Ir5Pt (Cmmm), (010) surface, 17.3 Å film | DFT-HSE06 (remark: doubtful: it includes the strain energy of another functional's geometry) | surface energy per unit area 3.65 J/m2
Ti3GaC (P4/mbm), (101) surface, 11.8 Å film | DFT-r2SCAN | surface energy per unit area 2.64 J/m2
B2CS(110) surface (I-42d), 8.8 Å slab | r2SCAN+rVV10 | surface energy per unit area 1.93 J/m2
Cs4ZnAs2 (R-3m), (11-20) surface, 15.4 Å film | vdW-DF3-opt1 (remark: doubtful: it includes the strain energy of another functional's geometry) | surface energy per unit area 0.29 J/m2
HfZr2Rh2NiAl3 (Amm2), (010) surface, 12.1 Å film | vdW-DF3-opt1 (remark: doubtful: it includes the strain energy of another functional's geometry) | surface energy per unit area 2.25 J/m2
YPtZnAl2 (I4mm), (100) surface, 6.1 Å film | DFT-PBEsol | surface energy per unit area 1.55 J/m2
Y2Fe3Al(10-10) surface (P6_3/mmc), 13.4 Å slab | MACE-MPA-0 (machine-learned potential) | surface energy per unit area 1.18 J/m2
VCr3(001) surface (Cmcm), 8.1 Å slab | PET-OMat-S (machine-learned potential) | surface energy per unit area 3.09 J/m2
FeCoNi(110) surface (P4/mmm), 6.9 Å slab | DFT-PBEsol | surface energy per unit area 2.74 J/m2
MgTi2Mo (P4/mmm), (110) surface, 6.8 Å film | r2SCAN+rVV10 (remark: doubtful: it includes the strain energy of another functional's geometry) | surface energy per unit area 2.10 J/m2
Nb3Cr (Fm-3m), (110) surface, 6.7 Å film | DFT (LDA) (remark: doubtful: it includes the strain energy of another functional's geometry) | surface energy per unit area 2.66 J/m2
Y4Ge2N(001) surface (I4/mmm), 15.1 Å slab | SevenNet-0 (machine-learned potential) | surface energy per unit area 0.56 J/m2
Ge3Si6C(11-20) surface (R3m), 3.7 Å slab | DFT-HSE06 (remark: doubtful: it includes the strain energy of another functional's geometry) | surface energy per unit area 0.78 J/m2
YMoN3(100) surface (Ama2), 7.4 Å slab | DFT-PBEsol | surface energy per unit area 1.26 J/m2
Y4Ir2Pd(10-11) surface (R-3m), 12.3 Å slab | DFT-HSE06 (remark: doubtful: it includes the strain energy of another functional's geometry) | surface energy per unit area 1.39 J/m2
Zr2NbRh(110) surface (P4/mmm), 9.3 Å slab | DFT-r2SCAN | surface energy per unit area 1.86 J/m2
V8Pt(101) surface (I4/mmm), 8.6 Å slab | MEAM (force field) | surface energy per unit area 2.70 J/m2
La5CoAu2(010) surface (Pbam), 18.6 Å slab | DFT-HSE06 (remark: doubtful: it includes the strain energy of another functional's geometry) | surface energy per unit area 0.76 J/m2
ScMnGe(001) surface (I4/mmm), 13.4 Å slab | DFT-PBEsol | surface energy per unit area 0.96 J/m2
TiPd4 (I4/m), (110) surface, 8.7 Å film | r2SCAN-L (remark: doubtful: it includes the strain energy of another functional's geometry) | surface energy per unit area 1.60 J/m2
clinopyroxene NaScGe2O6(001) surface, 8.0 Å slab | DFT (LDA) (remark: doubtful: it includes the strain energy of another functional's geometry) | surface energy per unit area 1.39 J/m2
Y3PS2(11-20) surface (P-3m1), 3.9 Å slab | SevenNet-l3i5 (machine-learned potential) | surface energy per unit area 1.10 J/m2
Lu2TiO5(001) surface (Cmcm), 15.4 Å slab | DFT-r2SCAN | surface energy per unit area 1.54 J/m2
HfCoSi3(100) surface (Cmmm), 3.8 Å slab | r2SCAN+rVV10 | surface energy per unit area 2.07 J/m2